- amorphous Ta3N5, reaction Ta-N + H2 → Ta-H + H-N of one molecule with one Ta-N bond, at one 2.18 Å bond picked as typical, with the attacked Ta bonded to 6 N, and the leaving N to 3 Ta at angles of 92° and 95° to the bond, with the molecule beside it, before it reacts: r2SCAN+rVV10 (remark: a learned potential made the glass) attacked-Ta Bader charge 2.53 e, net atomic charge of the leaving N from Bader analysis -1.45 e, Bader charge of the molecule's attacking hydrogen -0.12 e, Bader charge of the transferred hydrogen 0.05 e